compound  system  method  remark  result
MoHOF3* → MoOF3* + H* on Mo(110)  -  harmonic transition-state theory on r2SCAN+rVV10//rev-vdW-DF2  the same calculation in rev-vdW-DF2 missed its lab check on barriers  log10 of the forward rate constant in s⁻¹ (200 °C) 11.5; log10 of the forward rate constant in s⁻¹ (300 °C) 11.8; log10 of the forward rate constant in s⁻¹ (400 °C) 12.1; log10 of the backward rate constant in s⁻¹ (300 °C, per site at unit coverages) 5.5
BHOH(a) → BH(a) + OH(a) on the tungsten (110) surface  -  harmonic transition-state theory on r2SCAN+rVV10//rev-vdW-DF2  the same calculation in rev-vdW-DF2 missed its lab check on barriers  log10 of the forward rate constant in s⁻¹ (200 °C) 2.0; log10 of the forward rate constant in s⁻¹ (300 °C) 3.8; log10 of the forward rate constant in s⁻¹ (400 °C) 5.1; log10 of the backward rate constant in s⁻¹ (300 °C, per site at unit coverages) 2.0
surface reaction HCN* → CH* + N* on the Al-terminated γ-TiAl(110) surface  -  harmonic transition-state theory on RPBE//rev-vdW-DF2  -  log10 of the forward rate constant in s⁻¹ (200 °C) 7.2; log10 of the forward rate constant in s⁻¹ (300 °C) 8.3; log10 of the forward rate constant in s⁻¹ (400 °C) 9.1; log10 of the backward rate constant in s⁻¹ (300 °C, per site at unit coverages) -2.3; log10 of the reaction probability per collision from the gas (300 °C) 0.0
elementary step MoOCl4* + H* → MoOCl3* + HCl* on hexagonal MoSi2(10-11) with Si termination  -  harmonic transition-state theory on optB88-vdW//rev-vdW-DF2  the same calculation in rev-vdW-DF2 missed its lab check on barriers; only an estimate, as no saddle converged  log10 of the forward rate constant in s⁻¹ (200 °C, per site at unit coverages) -6.4; log10 of the forward rate constant in s⁻¹ (300 °C, per site at unit coverages) -2.9; log10 of the forward rate constant in s⁻¹ (400 °C, per site at unit coverages) -0.4; log10 of the backward rate constant in s⁻¹ (300 °C, per site at unit coverages) 0.5
reaction Rh(acac)(CO)2* → Rh(CO)2* + acac* on Si-terminated MnP-type RhSi(011) (axes b < a < c)  acac: acetylacetonate  harmonic transition-state theory on optB88-vdW//rev-vdW-DF2  the same calculation in rev-vdW-DF2 missed its lab check on barriers  log10 of the forward rate constant in s⁻¹ (200 °C) 12.2; log10 of the forward rate constant in s⁻¹ (300 °C) 12.3; log10 of the forward rate constant in s⁻¹ (400 °C) 12.4; log10 of the backward rate constant in s⁻¹ (300 °C, per site at unit coverages) 6.0; log10 of the reaction probability per collision from the gas (300 °C) 0.0
reaction CuI* + BH2* → Cu* + BH2I* on Cu(111)  -  harmonic transition-state theory on rev-vdW-DF2  this method missed its lab check on barriers; no saddle was found on the path; a reactant or product has no intact minimum  log10 of the forward rate constant in s⁻¹ (200 °C, per site at unit coverages) 10.2; log10 of the forward rate constant in s⁻¹ (300 °C, per site at unit coverages) 10.7; log10 of the forward rate constant in s⁻¹ (400 °C, per site at unit coverages) 11.1
reaction AlH(EtCp)* → AlH* + (EtCp)* on Al-terminated RuAl(100)  -  harmonic transition-state theory on RPBE//rev-vdW-DF2  DFT didn't follow the whole path  log10 of the forward rate constant in s⁻¹ (200 °C) 7.2; log10 of the forward rate constant in s⁻¹ (300 °C) 8.1; log10 of the forward rate constant in s⁻¹ (400 °C) 8.8; log10 of the backward rate constant in s⁻¹ (300 °C, per site at unit coverages) 6.9
the reaction Al(acac)(CH3)* → Al(acac)* + CH3* on Al-terminated θ-CuAl2(001)  acac: acetylacetonate  harmonic transition-state theory on rev-vdW-DF2  this method missed its lab check on barriers  log10 of the forward rate constant in s⁻¹ (200 °C) -1.1; log10 of the forward rate constant in s⁻¹ (300 °C) 1.5; log10 of the forward rate constant in s⁻¹ (400 °C) 3.4